DFT results

Q: What does PBEsol give for MnScCsI₆ (P312, trigonal) ((0001)-plane biaxial strain: +3%)?
A: The net magnetic moment is 0.56 μB per atom.

Task: estimate the PBEsol+SOC result for SnMn₂V (P4/mmm, tetragonal) (remark: doubtful).
Answer: density of states within about 0.2 eV of the Fermi level 0.712 states/eV per atom, largest spin moment on one atom 1.915 μB and largest orbital moment on one atom, in size 0.021 μB

Task: estimate the HISS result for PdPtNi₄Mn₂ (Pmmm, orthorhombic).
Answer: net magnetic moment 1.63 μB per atom

Q: What does PBEsol give for Co2Si (Fm-3m)?
A: The formation energy is -0.24 eV per atom.
Measurements on Co2Si (Pnma) find a formation enthalpy of -27.6 kcal/mol (298 K, listed as formation energy).

Q: What does r²SCAN+SOC give for ordered Hf₀.₇₅Ti₀.₂₅TaSi (Amm2, orthorhombic) (+2% equibiaxial strain in (001), other strain components zero)?
A: The density of states within about 0.4 eV of the Fermi level is 0.522 states/eV per atom.

Task: estimate the HSE06 result for MoNa₂F₆ (P-31m, trigonal) (+1.5% equibiaxial strain in (10-10), other strain components zero).
Answer: net magnetic moment 0.22 μB per atom

Q: What does LDA give for CrScO₄ (I4₁/amd, tetragonal) (AFM, alternating (001) planes)?
A: The density of states within about 0.4 eV of the Fermi level is 0.437 states/eV per atom and the largest spin moment on one atom is 0.734 μB.

Task: estimate the LDA result for VOBr₂ (vanadium oxydibromide) (Immm, orthorhombic) (AFM, alternating (001) planes).
Answer: net magnetic moment 0.00 μB per atom

Task: estimate the TASK result for W₂ZnY₂Pb₂O₁₂ (R-3, rhombohedral).
Answer: hole mass (harmonic mean over directions) 1.030 m_e

Q: What does GFN1-xTB (tight binding) give for B20 CoSi (P213) (+2% uniaxial strain along [111])?
A: The volume is 11.6 Å³ per atom.

Q: What does PBEsol give for Mg₃Co₂Mn (P4/mmm, tetragonal) (remark: without LO-TO splitting)?
A: The highest zone-center phonon frequency is 327 cm⁻¹.

Q: What does PBEsol give for Sc₄ZnAs₄S (R3m, rhombohedral) (uniaxial strain ε = -0.5% along [11-20]) (remark: doubtful)?
A: The mean electron effective mass is 3.13 electron masses.